First-principles data

According to r2SCAN+rVV10, rock-salt YTe (space group Fm-3m, No. 225) has an Y 4d contribution to N(EF) in states per eV per Y atom of 0.93, a Te 5s contribution to N(EF) in states per eV per Te atom of 0.010 and a Te 5p contribution to N(EF) in states per eV per Te atom of 0.082.
At the r²SCAN level, ScTiCu4Al2 (space group I41/amd) shows a Sc 3d contribution to N(EF) in states per eV per Sc atom of 0.51, a Ti 3d contribution to N(EF) in states per eV per Ti atom of 0.63, a Cu 3d contribution to N(EF) in states per eV per Cu atom of 0.071 and an Al 3p contribution to N(EF) in states per eV per Al atom of 0.20.